DFT results

r2SCAN gives Zr impurity at the bcc Mo Σ7 (321)[-111] symmetric tilt GB (X_Mo substitutional at the GB, distance to GB plane 2.0 Å, one X atom per 0.93 nm²) (remark: this method missed its lab check) an E_seg vs. substitutional solute in bulk Mo (E_seg < 0: segregation favored) of 0.04 eV.